First-principles data

We ran r2SCAN+rVV10 on a freestanding (010)-oriented HfO2 thin film 6 cation layers thick, cut from the ferroelectric orthorhombic Pca2_1 phase (c-axis polarization, 3 H2O added to each side of the slab, in-plane cell area 26 Å²) (remark: not checked against measurements; the bare film is only metastable; some molecules are loosely bound and turn easily; sensitive to the arrangement of H) and found that its ionization potential change ΔI compared with the bare slab (bulk valence band top to vacuum level, both faces averaged) is -1.41 eV.